formula	symmetry	method	electron–phonon coupling constant λ	percentage of the electron-phonon coupling constant λ from the three lowest branches [%]	critical temperature for superconductivity [K]	superconducting Tc from anisotropic theory [K]	phonon-enhanced Sommerfeld coefficient [mJ/(K² mol of formula units)]	total density of states at EF (spin up + spin down) [per eV per atom]
Co3Ge7	Im-3m, no. 229	r2SCAN	0.11	8	0.00	0.00	3.4	0.13